Simulation summary

PBEsol run on Au9Cu8Ag (space group C2/m), close pair finished: density of states within about 0.4 eV of the Fermi energy = 0.311 states/eV per atom, E(pair) − E(isolated defects) = 0.102 eV
PBEsol run on CaPt3Si (space group I4mm), (100) surface, 6.0-Å-thick slab finished: workfunction = 4.2 eV
r2SCAN+rVV10 run on NbW3S6Se2 (space group P-6m2), neutral vacancy on the Se sublattice, 36-atom simulation cell finished: mean radial displacement of the defect's first coordination shell (positive outward) = 0.015 Å, greatest distance moved by any host atom = 0.033 Å
PBEsol run on YRh2As2 (space group P4/nmm) finished: bulk modulus K = 158 GPa
r2SCAN run on ZnN2H4Te (space group P2_1), neutral vacancy on the H sublattice (site 1 of 4), 32-atom simulation cell finished: total magnetic moment per cell = 1 μ_B
HSE06 run on Sr2UCu2S5 (space group C2/m), neutral vacancy on the Cu sublattice, 30-atom simulation cell finished: theoretical highest occupied to lowest unoccupied eigenvalue gap = 0.395 eV, total magnetic moment per cell = 5 μ_B, highest spin moment of any atom = 1.909 μ_B
HSE12 run on Ag4Cu (space group I4/m), (101) surface, 10.0-Å-thick slab (remark: doubtful: it includes the strain energy of another functional's geometry) finished: surface energy σ = 1.0 J/m²
r2SCAN run on La2Ag3InAl4 (space group P-4m2), Au substituting for Ag (5-fold site), 1 in 12 finished: lattice constant a = 4.452 Å, c = 11.01 Å, average bond length at the dopant site (5 nearest neighbors) = 2.575 Å, volume change per atom = -0.178 %